Calculated properties

wurtzite ZnO (P63mc), In on Zn's site next to N on O's site, charge +1, spin 1/2, about C1 symmetry | DD-PBE0 on HSE06 geometries | total spin population on the In atoms: 0.00 electrons | total spin population on the N atoms: 0.69 electrons | total spin population on the O atoms: 0.20 electrons | total spin population on the Zn atoms: 0.11 electrons
diamond cubic Si, pair made of a substitutional In atom and a Ni interstitial (In_Si–Ni_i), q = 0, S = 1/2, approximate Cs symmetry | r²SCAN on HSE06 geometries | total spin population on the In atoms: 0.10 electrons | total spin population on the Ni atoms: 0.24 electrons | total spin population on the Si atoms: 0.66 electrons